Calculated properties

Within optB86b-vdW, Al4Ni3Ru3Nb2 in P1, No. 1 is found to have an electronic DOS in a window of about ±0.4 eV centered on the Fermi energy of 0.561 states/eV per atom. Within LDA, the Al_Co defect in PdCo4Se8 in I-4m2, No. 119 (sublattice concentration 1/8) is found to have an electronic DOS in a window of about ±0.4 eV centered on the Fermi energy of 0.709 states/eV per atom. A neutral V vacancy (site 2 of 6) in V16SiC4 in C2/m (42-atom cell) was studied in r2SCAN, where its electronic DOS in a window of about ±0.4 eV centered on the Fermi energy equals 0.781 states/eV per atom. The Cd_Al defect in AlCo3Sc2 in R-3m, No. 166 (sublattice concentration 1/4) was studied in AM05+SOC, where its electronic DOS in a window of about ±0.4 eV centered on the Fermi energy equals 1.223 states/eV per atom. Within MGGAC, TaMoIr4Co2 in Pm is found to have an electronic DOS in a window of about ±0.4 eV centered on the Fermi energy of 0.673 states/eV per atom. The Zn_Si defect (4-fold site) in NiCoMo2Si2 in R3m, No. 160 (sublattice concentration 1/8) was studied in HSE06 (remark: doubtful: the k-mesh, or the interpolation on it, may be too coarse), where its electronic DOS in a window of about ±0.4 eV centered on the Fermi energy equals 0.750 states/eV per atom. Within HSE06, the Co_Au defect in GaCr4AuS8 in F-43m, No. 216 (sublattice concentration 1/4) (remark: not the ground state) is found to have an electronic DOS in a window of about ±0.4 eV centered on the Fermi energy of 0.082 states/eV per atom, a net μ_spin per cell of 50.01 μB and a maximum site-projected spin moment of 2.906 μB. The Ni_Cu defect in CuPt6W in P4/mmm, No. 123 (sublattice concentration 1/4) was studied in PBEsol, where its electronic DOS in a window of about ±0.4 eV centered on the Fermi energy equals 0.783 states/eV per atom, its spin polarization around the Fermi energy equals -7.92 %, its net μ_spin per cell equals 1.361 μB and its maximum site-projected spin moment equals 0.728 μB. Within PBEsol, Ni8Fe3 in C2/m, No. 12 is found to have an electronic DOS in a window of about ±0.4 eV centered on the Fermi energy of 0.985 states/eV per atom, a spin polarization around the Fermi energy of -47.97 %, a G_H of 106.3 GPa, a polycrystalline Young's modulus (Hill) of 275.3 GPa, a maximum site-projected spin moment of 2.784 μB and a Poisson's ratio (Hill) of 0.294. Within PBEsol, Cu6ZnO8 in Fm-3m is found to have an electronic DOS in a window of about ±0.4 eV centered on the Fermi energy of 0.473 states/eV per atom. P substituting for Si (site 3 of 5) in Sn8Ge3Si5 in Pm (1 in 10) was studied in HSE06, where its electronic DOS in a window of about ±0.4 eV centered on the Fermi energy equals 0.108 states/eV per atom. Within HSE06, the Be_Mn defect in AlMn in Pm-3m, No. 221 (6.25% Be doping) is found to have an electronic DOS in a window of about ±0.4 eV centered on the Fermi energy of 0.309 states/eV per atom, a spin polarization around the Fermi energy of -51.59 %, a net μ_spin per cell of 54.53 μB and a maximum site-projected spin moment of 3.970 μB. Within HSE06, the Ti_Rh defect in L12 Rh3Ta (sublattice concentration 1/24) is found to have an electronic DOS in a window of about ±0.4 eV centered on the Fermi energy of 0.370 states/eV per atom. IrY2Si2 in C2/m, No. 12 was studied in vdW-DF (remark: doubtful: the average over energy may be far from the value at the Fermi level itself, and can even change the other way), where its electronic DOS in a window of about ±0.4 eV centered on the Fermi energy equals 0.602 states/eV per atom. Within HISS, GaRh5Y6 in Immm, No. 71 is found to have an electronic DOS in a window of about ±0.4 eV centered on the Fermi energy of 0.422 states/eV per atom. A neutral In vacancy (site 3 of 3) in CoIn6 in P4/mmm (28-atom cell) was studied in BEEF-vdW, where its electronic DOS in a window of about ±0.4 eV centered on the Fermi energy equals 0.587 states/eV per atom. Within r2SCAN+rVV10, the Sn_Co defect in L12 Co3Ta (sublattice concentration 1/24) is found to have an electronic DOS in a window of about ±0.4 eV centered on the Fermi energy of 0.739 states/eV per atom. Within PBEsol, the Ta_i^× defect in PbTa2K3O9 in P-3m1, No. 164 (cell size N_atoms = 30) is found to have an electronic DOS in a window of about ±0.4 eV centered on the Fermi energy of 0.081 states/eV per atom. Au5Ag in P4/mmm was studied in MS-B86bl, where its electronic DOS in a window of about ±0.4 eV centered on the Fermi energy equals 0.300 states/eV per atom. Within optB88-vdW, Nb4AlC2 in Cmcm is found to have an electronic DOS in a window of about ±0.4 eV centered on the Fermi energy of 0.434 states/eV per atom. Within PBEsol, AuTi3N2 in P63/mmc, No. 194 is found to have an electronic DOS in a window of about ±0.4 eV centered on the Fermi energy of 0.567 states/eV per atom. The V_Ir^× defect (site 2 of 3) in GaIr4La2Si3 in P-4m2, No. 115 (cell size N_atoms = 30) was studied in BLYP, where its electronic DOS in a window of about ±0.4 eV centered on the Fermi energy equals 0.580 states/eV per atom. Within HSE06, the V_Sb^× defect in Pd3Ca2Sb2 in C2/m, No. 12 (cell size N_atoms = 28) is found to have an electronic DOS in a window of about ±0.4 eV centered on the Fermi energy of 0.290 states/eV per atom. A neutral Sc vacancy in Sc4RuIr3 in I4/mmm (32-atom cell) was studied in PBEsol, where its electronic DOS in a window of about ±0.4 eV centered on the Fermi energy equals 0.441 states/eV per atom.